Simulation summary

complexation equilibrium [VO(H2O)5]²⁺ + C6H4O2²⁻ ⇌ [VO(C6H4O2)(H2O)3] + 2 H2O in water, ligand, in any protonation state: catecholate by ωB97M-V/SMD//B3LYP-D4 with 12 explicit outer waters (remark: this method missed its lab check; the method's mean absolute error on like measurements is 2.5 log units; a structure keeps a stray imaginary mode) → log10 of the binding constant at 25 °C 22.6, standard Gibbs energy of reaction at 25 °C -129.0 kJ/mol
silicon carbide (SiC) [#216], under a constant hydrostatic pressure of 4 GPa by DFT-r2SCAN → lattice constant a 4.330 Å [experiment: SiC (fcc, F-43m) at ambient pressure: a = 4.35 Å]